Simulation summary

We ran r2SCAN-D4//PBE0-D3(BJ) on the gas-phase reaction SiH3(NHEt) → SiH2 + EtNH2 (remark: not checked against measurements) and found that its reaction enthalpy change, ΔH_rxn (298 K) is 291.4 kJ/mol.
When the gas-phase reaction TiCl4 + C6H5OH → Ti(OC6H5)Cl3 + HCl (second reactant: a molecular model of a phenolic hydroxyl; surface modeled: an oxidised carbon mask, or a resist) is calculated with PBE0-D3(BJ)//ωB97X-D3(BJ) (remark: not checked against measurements), the enthalpy change from reactants to products at 298 K is -8.8 kJ/mol.
When the gas-phase reaction SnCl3(NEt2) → SnHCl3 + EtN=CHMe is calculated with ωB97M(2)//PBE0-D3(BJ) (remark: not checked against measurements), the reaction enthalpy change, ΔH_rxn (298 K) is 87.6 kJ/mol.
When the gas-phase reaction Ge(hfac)2 + H2O → Ge(OH)(hfac) + Hhfac (hfac: hexafluoroacetylacetonato) is calculated with ωB97M(2)//PBE0-D3(BJ) (remark: not checked against measurements), the reaction enthalpy change, ΔH_rxn (298 K) is 24.9 kJ/mol.
We ran optB88-vdW//PBE0-D3(BJ) on the gas-phase reaction NHCHCHNH → NHCHCHN + H and found that its molar enthalpy of reaction at 298 K is 374.7 kJ/mol.
We ran PBE0-D3(BJ)//ωB97X-D3(BJ) on the gas-phase oxidative addition MoHCp(CO)2 + NH3 → MoH2(NH2)Cp(CO)2 (remark: the same calculation in ωB97M-V missed its lab check on transition metals' reaction enthalpies; a species has a lower, rearranged form) and found that its enthalpy change from reactants to products at 298 K is -11.7 kJ/mol.
We ran PW6B95-D3(BJ)//ωB97X-D3(BJ) on the gas-phase oxidative addition Ru(chd)(CO)2 + H2 → RuH2(chd)(CO)2 (chd: 1,3-cyclohexadiene) (remark: the same calculation in ωB97M-V missed its lab check on transition metals' reaction enthalpies; a species has a lower, rearranged form; the path may end in a higher isomer of the product) and found that its enthalpy change from reactants to products at 298 K is -37.1 kJ/mol.
When the gas-phase reaction Zn(OMe)2 + H2O → Zn(OH)(OMe) + MeOH is calculated with CCSD(T)//PBE0-D3(BJ) (remark: not checked against measurements), the reaction enthalpy change, ΔH_rxn (298 K) is -4.1 kJ/mol.
When the gas-phase ligand exchange IrCp(CO)2 + AlCl3 → IrCl(CO)2 + AlCpCl2 is calculated with PW6B95-D3(BJ)//ωB97X-D3(BJ) (remark: not checked against measurements), the enthalpy change from reactants to products at 298 K is 140.3 kJ/mol.
We ran r2SCAN+rVV10//PBE0-D3(BJ) on the gas-phase reaction MoI3 → MoI2 + I (remark: not checked against measurements) and found that its molar enthalpy of reaction at 298 K is 259.2 kJ/mol.
We ran optB88-vdW//PBE0-D3(BJ) on the gas-phase reaction Ti(CH3)2Cp2 → Ti(CH3)2Cp + Cp (remark: not checked against measurements) and found that its molar enthalpy of reaction at 298 K is 334.9 kJ/mol.
When the gas-phase reaction WO2Cl2 + H2O → WO2Cl(OH) + HCl is calculated with PBE0-D3(BJ) (remark: not checked against measurements), the reaction enthalpy change, ΔH_rxn (298 K) is 17.3 kJ/mol and the entropy of reaction, ΔS_rxn (T = 298 K, P = 1 bar) is 6 J/(mol K).
When the gas-phase reaction HCOOH → CO2 + H2 is calculated with ωB97M(2)//PBE0-D3(BJ) (remark: not checked against measurements), the molar enthalpy of reaction at 298 K is -16.4 kJ/mol.
We ran PBE0-D3(BJ) on the gas-phase reaction Al(EtCp)I2 → Al(cyclo[C(CH2)CHCHCHCH])I2 + CH3 (remark: not checked against measurements) and found that its molar enthalpy of reaction at 298 K is 323.9 kJ/mol and its ΔS_reaction (T = 298 K, P = 1 bar) is 169 J/(mol K).
We ran CCSD(T)//PBE0-D3(BJ) on the gas-phase reaction Si(NMe2)3(NEt2) → SiH(NMe2)3 + EtN=CHMe (remark: not checked against measurements) and found that its reaction enthalpy change, ΔH_rxn (298 K) is 142.1 kJ/mol.
When the gas-phase reaction RhH(PF3)4 → Rh(PF3)4 + H is calculated with rev-vdW-DF2//PBE0-D3(BJ) (remark: not checked against measurements), the molar enthalpy of reaction at 298 K is 309.8 kJ/mol.
We ran r2SCAN-D4//ωB97X-D3(BJ) on the gas-phase reaction Al(CH3CH(CH3)O)(CH3)2 + SiCl(OSiH3)3 → Al(CH3)2Cl + Si(OSiH3)3(OCH(CH3)2) (second reactant: a molecular model of a chloride; surface modeled: silica) (remark: not checked against measurements) and found that its enthalpy change from reactants to products at 298 K is -49.3 kJ/mol.
When the gas-phase reaction OCHNCO → NHCO + CO is calculated with r2SCAN+rVV10//PBE0-D3(BJ) (remark: not checked against measurements), the molar enthalpy of reaction at 298 K is 30.3 kJ/mol.
We ran r2SCAN-D4//ωB97X-D3(BJ) on the vapor-phase ligand metathesis of CuI with BH3 giving CuH and BH2I (remark: not checked against measurements) and found that its enthalpy change from reactants to products at 298 K is 75.2 kJ/mol.
When the gas-phase reaction cyclo[C(CH(CH3)2)CH2CH2C(CH3)CHCH] → cyclo[C(CH3)CH2CH2C(CHCH3)CHCH] + CH3 is calculated with rev-vdW-DF2//PBE0-D3(BJ), the molar enthalpy of reaction at 298 K is 263.8 kJ/mol.
When the gas-phase reaction Ti(N(CH3)2)4 → Ti(N(CH3)2)3 + N(CH3)2 is calculated with RPBE//PBE0-D3(BJ) (remark: not checked against measurements), the molar enthalpy of reaction at 298 K is 277.8 kJ/mol.
When the gas-phase reaction Zn(C2H5)(acac) → ZnH(acac) + C2H4 (acac: acetylacetonate) is calculated with ωB97M-V//PBE0-D3(BJ) (remark: this method missed its lab check), the molar enthalpy of reaction at 298 K is 95.6 kJ/mol.
We ran PW6B95-D3(BJ)//ωB97X-D3(BJ) on the gas-phase addition Ta((CH3)3CN)(N(CH3)2)3 + HI → Ta((CH3)3CNH)(N(CH3)2)3I (remark: not checked against measurements) and found that its enthalpy change from reactants to products at 298 K is -143.9 kJ/mol.
We ran CCSD(T)//ωB97X-D3(BJ) on the gas-phase reaction Si(CH3)3(OCH3) + Si(O)(OSiH3)3 → Si(CH3)3(OCH2) + Si(OH)(OSiH3)3 (second reactant: a molecular model of a non-bridging oxygen, which is an Si-O radical; surface modeled: silica) (remark: not checked against measurements) and found that its enthalpy change from reactants to products at 298 K is -114.8 kJ/mol.
We ran r2SCAN-D4//ωB97X-D3(BJ) on the vapor-phase ligand metathesis of MoO2I2 with AlH3 giving MoH(O)2I and AlH2I (remark: not checked against measurements) and found that its enthalpy change from reactants to products at 298 K is -11.7 kJ/mol.
We ran r2SCAN-D4//PBE0-D3(BJ) on the gas-phase reaction Al(CH2CHCH2)Cl2 → Al(CH2CHCH2)Cl + Cl (remark: not checked against measurements) and found that its molar enthalpy of reaction at 298 K is 461.3 kJ/mol.
When the gas-phase reaction Ru(C2H5)Cp(CO)2 + SiH(NH2)3 → RuHCp(CO)2 + Si(NH2)3(CH2CH3) (second reactant: a molecular model of a hydride on nitride; surface modeled: silicon nitride) is calculated with PBE0-D3(BJ)//ωB97X-D3(BJ) (remark: not checked against measurements), the enthalpy change from reactants to products at 298 K is -70.5 kJ/mol.
We ran r2SCAN-D4//ωB97X-D3(BJ) on the gas-phase reaction MoF6 + cyclo[CH2SiH2CH2SiH2] → Mo(CH2SiH2CH2SiH2F)F5 (second reactant: a molecular model of a carbosilane ring of two Si; surface modeled: a low-k organosilicate) (remark: not checked against measurements) and found that its enthalpy change from reactants to products at 298 K is -92.9 kJ/mol.
When the gas-phase reaction AsH2(OEt) → AsH + EtOH is calculated with ωB97M-V//PBE0-D3(BJ) (remark: not checked against measurements), the reaction enthalpy change, ΔH_rxn (298 K) is 133.7 kJ/mol, the reaction free energy at 298 K and 1 bar is 88 kJ/mol, the reaction free energy at 500 K and 1 bar is 57 kJ/mol and the reaction free energy at 700 K and 1 bar is 26 kJ/mol.
We ran rev-vdW-DF2//PBE0-D3(BJ) on the gas-phase reaction Sc(MeCp)3 → Sc(MeCp)2 + MeCp (remark: not checked against measurements) and found that its molar enthalpy of reaction at 298 K is 283.1 kJ/mol.
When the gas-phase reaction Sc(NEtMe)3 + H2O → Sc(NEtMe)2(OH) + HNEtMe is calculated with r2SCAN-D4//PBE0-D3(BJ) (remark: not checked against measurements), the reaction enthalpy change, ΔH_rxn (298 K) is -70.7 kJ/mol.
When the gas-phase reaction Al(CH3CH(CH3)O)(CH3)2 + Si(OOH)(OSiH3)3 → Al(OOSi(OSiH3)3)(CH3)2 + CH3CH(CH3)OH (second reactant: a molecular model of a hydroperoxide; surface modeled: silica) is calculated with ωB97M-V//ωB97X-D3(BJ) (remark: not checked against measurements; the new group bends back onto the metal, which a surface may not allow), the enthalpy change from reactants to products at 298 K is -47.0 kJ/mol, the Gibbs free energy change for the reaction at 100 °C and 1 bar is -28.2 kJ/mol, the Gibbs free energy change for the reaction at 200 °C and 1 bar is -24.6 kJ/mol, the Gibbs free energy change for the reaction at 300 °C and 1 bar is -21.2 kJ/mol and the Gibbs free energy change for the reaction at 400 °C and 1 bar is -18.1 kJ/mol.